Calculated properties

NaLiBr2 in P4/mmm, No. 123 was studied in PET-MAD-S 1.6 (machine-learned potential), where its arithmetic mean of the Voigt and Reuss shear moduli equals 14.79 GPa, its Hill-averaged Young's modulus equals 36.90 GPa, its c11 equals 42.94 GPa, its c12 equals 17.51 GPa, its c13 equals 12.18 GPa and its c33 equals 49.52 GPa.
Within LDA, Zn4WO7 in F-43m, No. 216 is found to have an arithmetic mean of the Voigt and Reuss shear moduli of 36.46 GPa, a Hill-averaged Young's modulus of 102.2 GPa, a c11 of 197.8 GPa, a c12 of 159.7 GPa and a c44 of 56.20 GPa.
Within PET-OMat-S (machine-learned potential), PtCd2 in Fm-3m is found to have an arithmetic mean of the Voigt and Reuss shear moduli of 11.33 GPa, a Hill-averaged Young's modulus of 32.49 GPa, a c11 of 95.41 GPa, a c12 of 75.29 GPa and a c44 of 12.27 GPa.
Within MACE-MPA-0 (machine-learned potential), Mg3CdZn2O6 in Cm, No. 8 is found to have an arithmetic mean of the Voigt and Reuss shear moduli of 36.38 GPa and a Hill-averaged Young's modulus of 98.29 GPa.
Within MACE-MPA-0 (machine-learned potential), ZrSnS4 in Imma, No. 74 is found to have an arithmetic mean of the Voigt and Reuss shear moduli of 22.74 GPa and a Hill-averaged Young's modulus of 57.28 GPa.
In4P2AsSb in Pmm2, No. 25 was studied in SevenNet-l3i5 (machine-learned potential), where its arithmetic mean of the Voigt and Reuss shear moduli equals 23.79 GPa and its Hill-averaged Young's modulus equals 61.02 GPa.
Al12P6As3BiSb2 in P1, No. 1 was studied in PET-OMat-S+D3(BJ) (machine-learned potential), where its arithmetic mean of the Voigt and Reuss shear moduli equals 35.59 GPa, its Hill-averaged Young's modulus equals 91.54 GPa, its Poisson's ratio ν_H in the Hill approximation equals 0.286, its speed of sound (longitudinal, polycrystalline) equals 5.772 km/s, its aggregate shear-wave velocity V_S equals 3.160 km/s and its Debye temperature Θ_D from the average sound velocity equals 368.6 K.
PbCaNb2O6 in P4/mmm was studied in SevenNet-0 (machine-learned potential), where its arithmetic mean of the Voigt and Reuss shear moduli equals 53.39 GPa, its Hill-averaged Young's modulus equals 144.6 GPa, its c11 equals 305.7 GPa, its c12 equals 96.47 GPa, its c13 equals 92.67 GPa and its c33 equals 313.4 GPa.
Within PET-MAD-S 1.6 (machine-learned potential), Al3NPAs in Imm2, No. 44 is found to have an arithmetic mean of the Voigt and Reuss shear moduli of 60.04 GPa, a Hill-averaged Young's modulus of 150.4 GPa, a Poisson's ratio ν_H in the Hill approximation of 0.252, an empirical Vickers hardness estimate of 9.066 GPa, a speed of sound (longitudinal, polycrystalline) of 7.482 km/s and an aggregate shear-wave velocity V_S of 4.306 km/s.
Within PET-MAD-S 1.6 (machine-learned potential), InB5N6 in Cm, No. 8 is found to have an arithmetic mean of the Voigt and Reuss shear moduli of 169.7 GPa, a Hill-averaged Young's modulus of 414.5 GPa, a Poisson's ratio ν_H in the Hill approximation of 0.221, a speed of sound (longitudinal, polycrystalline) of 10.32 km/s, an aggregate shear-wave velocity V_S of 6.172 km/s and a Debye temperature Θ_D from the average sound velocity of 1023 K.
HfTaSi4 in F222 was studied in PET-OMAD-S (machine-learned potential), where its arithmetic mean of the Voigt and Reuss shear moduli equals 110.9 GPa and its Hill-averaged Young's modulus equals 268.9 GPa.
Within PET-MAD-S 1.6 (machine-learned potential), TiRu2Ag in P4/mmm is found to have an arithmetic mean of the Voigt and Reuss shear moduli of 54.06 GPa, a Hill-averaged Young's modulus of 146.2 GPa, a c11 of 253.2 GPa, a c12 of 137.4 GPa, a c13 of 139.6 GPa and a c33 of 177.6 GPa.